{"compound": "SnThSe3", "space_group": "P21/m", "method": "DFT-HSE06", "computed band gap [eV]": 1.4}
{"compound": "Al7Ni3Pt2Co2", "space_group": "P4/mmm", "method": "r2SCAN+rVV10", "formation energy [eV per atom]": -0.7}
{"compound": "Mo6W2Nb3Ta", "space_group": "Immm", "method": "DFT-PBEsol", "density of states within about 0.4 eV of the Fermi level [states/eV per atom]": 0.510}
{"compound": "Sc2S2Te", "space_group": "Immm", "method": "rSCAN", "electron effective mass [electron masses]": 0.76}
{"compound": "Au2Ag5", "space_group": "C2/m", "system": "(100) in-plane biaxial strain of +1%", "method": "WC", "computed band gap [eV]": 0.0}
{"compound": "LaTeO", "space_group": "Cmce", "method": "MACE-MPA-0 (machine-learned potential)", "bulk modulus [GPa]": 63}
{"compound": "In3Cu4Ag", "space_group": "P3m1", "method": "DFT (LDA)", "remark": "doubtful", "density of states within about 0.2 eV of the Fermi level [states/eV per atom]": 0.319}
{"compound": "CdAg2GeS3Se", "space_group": "Cm", "method": "DFT-r2SCAN", "lattice constant a [Å]": 8.085, "lattice constant b [Å]": 7.960, "lattice constant c [Å]": 7.131, "density [g/cm³]": 5.028, "mean distance to the nearest neighbour [Å]": 2.368, "β of the conventional cell [°]": 124.0}
{"compound": "27H-SiC", "space_group": "P3m1", "system": "+1% equibiaxial strain in (0001), other strain components zero", "method": "DFT-PBEsol", "mean in-plane stress, positive in tension [GPa]": 5.827}
{"compound": "Ir2SrP2", "space_group": "I4/mmm", "system": "uniaxial strain ε = +3% along [110]", "method": "rSCAN", "density of states within about 0.2 eV of the Fermi level [states/eV per atom]": 0.406}
{"compound": "Rb2CoF6", "space_group": "Fm-3m", "system": "-1.2% uniaxial strain along [001]", "method": "DFT-PBEsol", "magnetic moment [μB per atom]": 0.1}
{"compound": "Hf4SnS5Se5", "space_group": "P3m1", "method": "rVV10", "computed band gap [eV]": 0.2}
{"compound": "ordered PbGe0.75Sn0.25", "space_group": "Amm2", "system": "at a pressure of 1 GPa", "method": "OFR2", "volume [Å³ per atom]": 32}
{"compound": "LuKO2", "space_group": "P63/mmc", "system": "at a pressure of 10 GPa", "method": "PET-OMat-S (machine-learned potential)", "shear modulus (Hill average) [GPa]": 68.82, "Young's modulus (Hill average) [GPa]": 174.8, "elastic constant C11 [GPa]": 257.4, "elastic constant C12 [GPa]": 87.86, "elastic constant C13 [GPa]": 67.25, "elastic constant C33 [GPa]": 195.7}
{"compound": "Ti4Bi2NaCsO12", "space_group": "Amm2", "method": "DFT-r2SCAN", "remark": "doubtful", "hole mass (harmonic mean over directions) [m_e]": 1.513}
{"compound": "Nb3TaO8F4", "space_group": "Pmm2", "method": "GW (G0W0 from r2SCAN)", "computed band gap [eV]": 3.5}
{"compound": "CsTlZn2P2", "space_group": "P-3m1", "method": "PET-OMat-S (machine-learned potential)", "remark": "without LO-TO splitting", "highest zone-center phonon [cm⁻¹]": 301}
{"compound": "ZnHg3Mg2S6", "space_group": "P3m1", "system": "at a pressure of 2 GPa", "method": "r2SCAN0", "computed smallest direct gap [eV]": 2.433}
{"compound": "Hf4VS8Te2", "space_group": "P3m1", "method": "r2SCAN+rVV10", "formation energy [eV per atom]": -1.6}
{"compound": "FeSr2AsO6", "space_group": "I4/m", "system": "NM calculation", "method": "DFT-PBEsol", "refractive index at 589 nm": 1.532, "refractive index at 193 nm": 1.889}
{"compound": "Cd3Zn3S5Se", "space_group": "P1", "method": "DFT-PBEsol", "computed smallest direct gap [eV]": 1.362}
{"compound": "Sn2Au2Ag2SrBaSe8", "space_group": "P2", "system": "(001) in-plane biaxial strain of +2%", "method": "DFT-HSE06", "longest distance from Se to its first shell of neighbours [Å]": 2.579, "strain normal to the (001) plane [%]": -3.319}
{"compound": "Ba2Pd3Bi3", "space_group": "Immm", "method": "vdW-DF3-opt1", "computed band gap [eV]": 0.0}
{"compound": "Nb5Se4", "space_group": "I4/m", "system": "(110) in-plane biaxial strain of +3%", "method": "TASK", "density of states within about 0.2 eV of the Fermi level [states/eV per atom]": 0.477}
{"compound": "PtCoMnHf", "space_group": "Pmmm", "system": "keeping the VMnCoPt lattice", "method": "DFT-PBEsol", "magnetic moment [μB per atom]": 0.5}
{"compound": "CaSrPb2Se4", "space_group": "P2/m", "method": "DFT-r2SCAN", "hole mass (harmonic mean over directions) [m_e]": 0.332}
{"compound": "Zn2Ba4PNAs2", "space_group": "Pm", "system": "(001) in-plane biaxial strain of -0.5%", "method": "r2SCAN50", "computed smallest direct gap [eV]": 3.347}
{"compound": "CuCoTi6", "space_group": "I4/mmm", "method": "DFT-HSE06", "elastic constant C33 [GPa]": 188.8, "elastic constant C44 [GPa]": 93.83, "Poisson's ratio (Hill average)": 0.281, "longitudinal speed of sound in a polycrystal [km/s]": 6.523, "transverse speed of sound in a polycrystal [km/s]": 3.598, "elastic Debye temperature [K]": 481.5}
{"compound": "Pt5ScSb", "space_group": "P4/mmm", "method": "DFT-PBEsol", "volume [Å³ per atom]": 17}
{"compound": "SnZrHf2Se8", "space_group": "C2/m", "method": "PET-OMat-S (machine-learned potential)", "remark": "doubtful: it includes the strain energy of another functional's geometry", "formation energy [eV per atom]": -1.0}
{"compound": "Co8WTiTa2", "space_group": "P-4m2", "method": "DFT-r2SCAN", "remark": "doubtful: two programs disagree under PBEsol", "reflectance at 589 nm [%]": 59.03, "extinction coefficient at 589 nm": 3.701, "extinction coefficient at 193 nm": 2.344}
{"compound": "Zr3GeO8", "space_group": "I-42m", "method": "DFT (LDA)", "computed band gap [eV]": 4.0}